First-principles data

At the r2SCAN+rVV10 level, TlNdTe$_{2}$ (#166) shows a heat of formation of -1.26 eV per atom. According to r²SCAN, β-NbH has a root-mean-square band velocity at E$_{F}$ of 7.20 10⁵ m/s and an intermediate-to-minimum plasma frequency ratio of 1.1. According to r2SCAN+rVV10, AcMgBiAs (I4/mmm) has a ρ$_{calc}$ of 7.88 g/cm^3, a formation energy with respect to competing phases of 168 meV atom⁻¹, an atomization energy per atom of 3.70 eV per atom and a DOS(E$_{F}$) of 0.37 per eV per atom. According to G₀W₀@r2SCAN, o-MgB$_{12}$C$_{2}$ has a smallest direct quasiparticle gap from G0W0 on top of r2SCAN of 3.31 eV and a ΔE$_{g}$ (direct minus fundamental, G0W0 from r²SCAN) of 0.13 eV.